Rb2RuClBr5 (I4mm) / r²SCAN / maximum site-projected spin moment: 1.472 Bohr magnetons
TeAsCl (P3m1) / BEEF-vdW / mean atomic volume: 29.3 Å3/atom
Sn3GeO6 (R3) / rVV10 / calculated band gap Eg: 2.45 eV
MgHgZnCdTe4 (Cm) / SevenNet-l3i5 (machine-learned potential) / lowest zone-centre optic mode frequency (negative when imaginary): 21.81 cm-1
NaLuRuH6 (F-43m) / LDA (VWN) / electron effective mass m*: 0.61 m₀
TaRuNiAl (F-43m) / HSE / formation enthalpy: -0.57 eV atom⁻¹
D0a TaNi3 / GGA-PBEsol / formation enthalpy: -0.38 eV atom⁻¹
LaHgSi (P63/mmc) / DFT-LDA / formation enthalpy: -0.63 eV atom⁻¹
Zr4S7Te (R3m) / PET-OMat-S (machine-learned potential) / incompressibility: 38 GPa
La5ScRh2Zn4 (I4mm) / PET-MAD-S 1.6 (machine-learned potential) / mean atomic volume: 23.7 Å3/atom
Zn2Al (Cmmm) / r²SCAN / lowest zone-centre optic mode frequency (negative when imaginary): 95.73 cm-1
SrAsH (P21/m), (010)-plane biaxial strain: -0.8% / LAK / mean atomic volume: 22.9 Å3/atom
Ga2AlN3 (I-4m2), pressure: 10 GPa / PET-OMAD-S (machine-learned potential) / average lattice thermal conductivity at 300 K: 134.9 W/mK / lattice thermal conductivity κ⊥ (normal to c) at 300 K: 149.2 W/mK / directionally averaged lattice thermal conductivity at 300 K without isotope scattering: 149.3 W/mK
RbZnSb (P-6m2) / TASK / calculated band gap Eg: 1.31 eV
Sr2Pt3Cu (R-3m) / GGA-PBEsol / electronic DOS in a window of about ±0.4 eV centered on the Fermi energy: 0.461 states/eV per atom / ω_max(Γ) of the simulation cell: 205.4 cm-1
Ti3AsN2 (P63/mmc) / r²SCAN / electronic DOS in a window of about ±0.4 eV centered on the Fermi energy: 0.503 states/eV per atom
LiScPtSn (F-43m), (001)-plane biaxial strain: +3% / TPSS / mean atomic volume: 17.6 Å3/atom
V5Cr (P4/mmm) / mBEEF / electronic DOS in a window of about ±0.2 eV centered on the Fermi energy: 1.507 states/eV per atom
NbN (niobium nitride) (I41md), (001)-plane biaxial strain: +2.4% / PBEsol+DMFT / maximum dynamically screened moment of a d shell in the paramagnetic state: 0.000 Bohr magnetons / largest unscreened (instantaneous) d-shell local moment: 1.576 Bohr magnetons
chalcopyrite zinc silicon nitride, (110) biaxial strain, ε∥ = +2%, ε⊥ = 0 / GAM / ⟨ε∞⟩: 4.941 / orientationally averaged refractive index in the long-wavelength limit: 2.223; vs experimental value: ZnSiN2 (Pna21): refractive index = 2.18 (film, at 676.4 nm, in the basal plane, TM guided mode, assumed to be n_y)
CsSnH (Ama2), shear strain of +2.25% between the [010] and [100] directions / PET-MAD-S 1.6 (machine-learned potential) / lowest zone-centre optic mode frequency (negative when imaginary): 32.69 cm-1
GeSiO4 (Cmmm), (010)-plane biaxial strain: -0.8% / WC / mean atomic volume: 8.6 Å3/atom
BeZn3Se2Te2 (Pmm2) / r²SCAN / electron effective mass m*: 0.15 m₀
Al4N3P (Pm), (001)-plane biaxial strain: +1.5% / TPSS / E(ε) − E(0): 4.947 meV atom⁻¹ / average in-plane stress (tensile positive): 4.213 GPa